First-principles data

NaH$_2$F$_3$ (#63) by DFT (PBE) -> B$_0$ 17 GPa
GdMgN2 (R-3m) by DFT (PBE) -> B$_0$ 123 GPa
LaAuAl$_3$ (#107) by DFT (r2SCAN) -> B$_0$ 92 GPa
Zr$_3$Ni$_2$CuAl$_3$ (#189) by DFT (r2SCAN) -> B$_0$ 142 GPa
Ti$_2$WB$_6$ (#191) by DFT (r2SCAN) -> B$_0$ 292 GPa
Au3In3Sn4Bi2 (P3m1) by DFT (r2SCAN) -> B$_0$ 63 GPa
TlTaOCl$_4$ (#5) by r²SCAN+rVV10 -> B$_0$ 25 GPa
LiTa$_2$MoH$_6$ (#12) by DFT (r2SCAN) -> B$_0$ 147 GPa
CaLuAu2Si2 (P-6m2), no spin by DFT (r2SCAN) -> B$_0$ 81 GPa
Lu$_4$OsAu$_3$ (#229), NSP calculation by DFT (r2SCAN) -> B$_0$ 120 GPa
EuMoN$_3$ (#221) by DFT (PBE) -> B$_0$ 210 GPa
Zr$_6$FeAl$_2$ (#189), NSP calculation by DFT (r2SCAN) -> B$_0$ 108 GPa
PaNiSi (#194) by DFT (r2SCAN) -> B$_0$ 149 GPa
anticotunnite Li$_2$O by DFT (r2SCAN) -> B$_0$ 80 GPa [experimental value: bulk modulus = 188 GPa (anti-cottunite)]
Li3VS4 (I-42m) by r²SCAN+rVV10 -> B$_0$ 34 GPa
MgHfCu (P4/nmm) by DFT (PBE) -> B$_0$ 74 GPa
KTlBr$_2$ (#166) by r²SCAN+rVV10 -> B$_0$ 20 GPa
NiMnRh$_2$O$_6$ (#146) by r²SCAN+U -> B$_0$ 211 GPa
Na$_2$BaCdP$_2$ (#26) by r²SCAN+rVV10 -> B$_0$ 31 GPa
TiNiAs (F-43m) by DFT (r2SCAN) -> B$_0$ 157 GPa
VNiB (P-62m) by DFT (r2SCAN) -> B$_0$ 278 GPa
Cs$_2$HgSnPo$_4$ (#121) by r²SCAN+rVV10 -> B$_0$ 17 GPa
ReO$_2$ (#225) by DFT (PBE) -> B$_0$ 313 GPa
La$_2$MgCu$_2$ (#127) by DFT (r2SCAN) -> B$_0$ 52 GPa